Calculated properties

- Mn2Au4Ni3 (C2/m): PET-OMat-S (machine-learned potential) E_form -0.05 eV atom⁻¹
- Co4CuNiAl2 (Cmmm): MACE-MPA-0 (machine-learned potential) E_form -0.20 eV atom⁻¹
- rock-salt HgS (Fm-3m): vdW-DF3-opt2 (remark: doubtful: it includes the strain energy of another functional's geometry) E_form -0.12 eV atom⁻¹ [observed: HgS (P3121): formation enthalpy = -58.2 kJ/mol (298 K, red form)]
- orthorhombic Cu2SrSiTe4 (I222, no. 23): MACE-MPA-0 (machine-learned potential) E_form -0.44 eV atom⁻¹
- orthorhombic NiCsS2 (Immm, no. 71): r²SCAN E_form -0.78 eV atom⁻¹
- B11 TiAu (P4/nmm): MS2 (remark: doubtful: it includes the strain energy of another functional's geometry) E_form -0.48 eV atom⁻¹
- TiReAs2 (Pmc21): MS-B86bl (remark: doubtful: it includes the strain energy of another functional's geometry) E_form -0.44 eV atom⁻¹
- hexagonal GaCuMn4C2 (P-6m2, no. 187): BEEF-vdW E_form -0.08 eV atom⁻¹
- triclinic Pt4Ge (P-1, no. 2): HSE06 (remark: doubtful: it includes the strain energy of another functional's geometry) E_form -0.31 eV atom⁻¹
- tetragonal Au2Ag9Mn (P4/mmm, no. 123): PET-OMat-S (machine-learned potential) E_form 0.01 eV atom⁻¹
- tetragonal Ge2Si (I4/mmm, no. 139), relaxed from I4/mmm: AM05 E_form 0.33 eV atom⁻¹
- tetragonal In3Ni2Co (P4/mmm, no. 123): LAK (remark: doubtful: it includes the strain energy of another functional's geometry) E_form 0.07 eV atom⁻¹
- trigonal Bi2MgO6 (P-31m, no. 162): PBEsol E_form -1.17 eV atom⁻¹
- PdS2Br6 (P-1): SCAN+rVV10 E_form -0.38 eV atom⁻¹
- orthorhombic NiAu6Co2 (Fmmm, no. 69): r²SCAN E_form 0.09 eV atom⁻¹
- tetragonal HgPb4S5 (I4, no. 79): PET-OMAD-S (machine-learned potential) E_form -0.44 eV atom⁻¹
- orthorhombic SnAgAu4 (Cmmm, no. 65): HSE06 E_form -0.05 eV atom⁻¹
- hexagonal Hg3S2Te (P6_3mc, no. 186): SevenNet-0 (machine-learned potential) E_form -0.13 eV atom⁻¹
- monoclinic cobalt pyrovanadate (Co2V2O7) (C2/c, no. 15): WC (remark: doubtful: it includes the strain energy of another functional's geometry) E_form -1.81 eV atom⁻¹
- fluorite-type tin dioxide: MACE-MPA-0 (machine-learned potential) (remark: doubtful: it includes the strain energy of another functional's geometry) E_form -1.61 eV atom⁻¹ [observed: SnO2 (rutile, P42/mnm): formation enthalpy = -138.8 kcal/mol]
- orthorhombic Re4Ta3Si (Pmmm, no. 47): r²SCAN E_form -0.38 eV atom⁻¹
- cubic PdFe4Hf (F-43m, no. 216): optB88-vdW (remark: doubtful: it includes the strain energy of another functional's geometry) E_form -0.23 eV atom⁻¹
- orthorhombic tin selenide (SnSe) (Imm2, no. 44): r2SCAN+rVV10 E_form -0.43 eV atom⁻¹ [observed: SnSe (SOL-B): formation enthalpy = -22.6 kcal/mol (298 K)]
- trigonal MnTiTe4 (P-3m1, no. 164): r2SCAN+rVV10 E_form -0.61 eV atom⁻¹
- trigonal BiZnBaH (P3m1, no. 156): optPBE-vdW E_form -0.62 eV atom⁻¹
- orthorhombic Ni3RuTiSi3 (Amm2, no. 38): OFR2 (remark: doubtful: it includes the strain energy of another functional's geometry) E_form -0.49 eV atom⁻¹
- rhombohedral BiY2SbO6 (R3, no. 146): PBEsol E_form -2.43 eV atom⁻¹
- tetragonal BiMgBaF (P4/nmm, no. 129): PET-MAD-S 1.6 (machine-learned potential) E_form -2.13 eV atom⁻¹
- As2Ge3S3Te3 (R3m): MACE-MPA-0 (machine-learned potential) (remark: doubtful: it includes the strain energy of another functional's geometry) E_form -0.05 eV atom⁻¹
- orthorhombic CdHg4Se4Te (Imm2, no. 44): PET-OMat-S+D3(BJ) (machine-learned potential) E_form -0.20 eV atom⁻¹
- hexagonal SnCu2Zr (P6_3/mmc, no. 194): HSE06 (remark: doubtful: it includes the strain energy of another functional's geometry) E_form -0.33 eV atom⁻¹
- rhombohedral COTe (R3m, no. 160): rVV10 E_form -0.19 eV atom⁻¹